Simulation summary

Calculations on the (001) surface plane of tetragonal AgYS2 (P-421m, no. 113) (4.1 Å film) with HISS yield a calculated Eg of 3.90 eV.